Computed values

Within RPBE//rev-vdW-DF2, Al(CH3CH(CH2)CH3)3* -> Al(CH3CH(CH2)CH3)2* + CH3CH(CH2)CH3* on Al/Ni-terminated NiAl(110) with 1.8×10¹⁴ CH2CHCH2 cm⁻² preadsorbed (supercell area of 1.64 nm²) (remark: the barrier may be too high, as the path starts above the reactants' lowest state; the saddle has no imaginary mode on a rigid slab; the layer rearranges into a higher form than its reference, and a lower one may exist; the clean surface's value is doubtful) is found to have an energy of the transition state less that on the clean surface, both relative to the gas of 0.53 eV.
The recoil ejection of Zn from the surface of adsorbate-free ZnO(10-10) (wurtzite) (T = 0 K, cell area A = 1.34 nm², E_recoil = 9.847 eV, outward and ⊥ surface, Zn bound to 3 substrate O atoms, height −0.34 Å relative to the topmost atom, single trajectory) was studied in r2SCAN molecular dynamics, where its gain in potential energy (at 110.18 fs) equals 7.07 eV and its gain in potential energy (at 146.18 fs) equals 7.61 eV.
Within r2SCAN+rVV10 on rev-vdW-DF2 geometries, an ordered monolayer of the thiol C12H26S (R-SH → RS* + ½ H2, R = dodecyl) on (111) face of bare nickel (coverage 5.5 molecules nm⁻², 2 per surface cell) (remark: not checked against measurements) is found to have a work function of the uncoated surface of 5.02 eV.
Within HSE06, Al-site In near the a-Al2O3/a-InGaZn4O7 interface (0.3 Å into the amorphous Al2O3 from interface 2, at a site bonded to 4 O, Fermi level at the VBM of amorphous InGaZn4O7, against tetragonal In and fcc Al) (remark: one site in one model; a hybrid's energy for a metal is a doubtful reference; not checked against measurements) is found to have a formation energy (charge 0) of 4.60 eV.
Mg on Zr's site next to Ta on Zr's site in monoclinic ZrO2 [P21/c] (charge 0, spin 1/2, about C1 symmetry, nucleus: O with 3 Zr at 2.06 to 2.22 Å, 2.64 Å from the atom with the most spin) was studied in PBEsol on HSE06 geometries (remark: this charge is never the stable one), where its isotropic ¹⁷O hyperfine coupling a equals -10.3 MHz, its axial ¹⁷O hyperfine coupling b (A∥ = a + 2b) equals -15.4 MHz, its quadrupole coupling eQVzz/h of ¹⁷O equals -1.77 MHz and its net spin on the atom (in its Voronoi cell) equals 0.099 electrons.
Within LDA on r2SCAN+rVV10 geometries, (001)-oriented polar orthorhombic Hf0.5Zr0.5O2 (space group Pca2_1) between short-circuited (110)-oriented palladium electrodes (film thickness 8 cation planes, chemically ordered alloy, face-centered cubic palladium strained in-plane to match the film, atomically sharp interfaces, single-domain state, P measured from cubic fluorite) (remark: the same calculation in HSE06 missed its lab check; an electrode reconstructed) is found to have an electron barrier (interface that the polarization points away from) of 2.18 eV, an electron barrier (interface that the polarization points toward) of 2.65 eV, a hole barrier (interface that the polarization points away from) of 1.81 eV and a hole barrier (interface that the polarization points toward) of 1.33 eV.
Within RPBE, Ge diffusion along the coincidence-site-lattice interface between Ir(111) and O-terminated α-quartz SiO2(0001) (13:4 heterointerface supercell, azimuthal angle 13.9°, misfit strain of -0.4% and -0.4% accommodated in SiO2) (remark: the same calculation in r2SCAN missed its lab check; an idealized interface; metastable, as the host can rebuild around the defect) is found to have a segregation energy from its most stable site in bulk Ir (negative if bound) of -1.70 eV.
a free-standing GeO2(101) thin film (rutile, P42/mnm, 6 cation layers) (double-sided adsorption, 5 HF per side per (2×1) cell of 46 Å²) was studied in one-shot HSE06 on r2SCAN+rVV10 orbitals and geometries (remark: not checked against measurements; some molecules are loosely bound and turn easily; sensitive to the arrangement of H), where its change in ionisation energy from the bare film (from the bulk band edge, mean of both faces) equals 0.11 eV.
Within r2SCAN, O diffusion along the bcc Ta Σ5[001](310) STGB (remark: this method missed its lab check) is found to have an activation energy including any defect formation (along [001]) of 1.26 eV, an activation energy including any defect formation (along [1-30]) of 1.26 eV, an activation energy in the easiest direction minus the bulk's of 0.19 eV and an activation energy in the easiest direction minus the bulk's, plus the segregation energy of -0.25 eV.
Within r2SCAN+rVV10, Ca+Ge co-substituted AlN in the zinc blende structure (cation site fractions: Ca 4.17%, Ge 4.17%) (fully relaxed, single Al44Ca2Ge2N48 SQS) is found to have an effective coordination number of N of 3.9 and a mean bond length of N of 1.896 Å.
Within RPBE, Sn impurity at the Sigma 3 (112) symmetric tilt boundary about [1-10] in bcc W (A = 0.74 nm² per solute) (remark: the same calculation in r2SCAN missed its lab check) is found to have a segregation energy from a substitutional site in bulk W (negative if bound) (most stable site) of -0.42 eV.
Within LAK on r2SCAN geometries, Zn2SnO4 (P4122) with In/(In+Zn) = 3.12% (7.7×10²⁰ cm⁻³) (uncharged dopants in a regular array, each next to 6 oxygen atoms, r2SCAN lattice as before doping, point symmetry 2 at the dopant, SOC ignored) (remark: not checked against measurements; another form is close in energy, and other methods may prefer it) is found to have a dopant scattering potential for electrons (rms matrix element times cell volume, between states 0.63 Å⁻¹ apart and 1.11 eV from the band edge) of 65 eV Å³.